DFT results

[HSE06+BSE] Mg₄SiGeO₈ (space group F-43m, No. 216): n at 589 nm including e–h interaction = 1.785
[PBEsol+DMFT] Mn₄YBaP₄ (space group P4/mmm, No. 123), at 3 GPa: largest long-lived d-shell local moment in the paramagnetic state = 1.139 μB, maximum instantaneous local moment of a d shell = 2.188 μB, quasiparticle mass renormalization = 2.578
[r2SCAN meta-GGA] GaNbZr (space group I4/mmm, No. 139), +2% [110] uniaxial strain: a-axis lattice constant = 3.890 Å, c-axis length = 15.15 Å, volumetric mass density = 7.356 g/cc, mean NN distance = 2.771 Å, shortest center-to-vertex distance in the Nb coordination polyhedron = 2.720 Å, maximum distance from Nb to its first-shell neighbors = 2.818 Å
[r2SCAN+rVV10] InB2N2As (space group Fmm2): cell volume per atom = 13 A^3/atom
[r2SCAN meta-GGA] C40 vanadium disilicide, +2% strain along [0001], no Poisson relaxation (remark: doubtful): energy relative to the unstrained structure = 7.154 meV atom⁻¹
[vdW-DF-C09] PtHfSr₂O₆ (space group Fm-3m, No. 225): cell volume per atom = 13 A^3/atom
[DSH] YTiNO2 (space group I212121): calculated direct gap Eg,dir = 3.208 eV
[HSE12s+SOC] Zn₅Hg₂S₇ (space group I-4m2, No. 119): calculated direct gap Eg,dir = 1.844 eV, mh* (harmonic average over directions) = 0.540 m0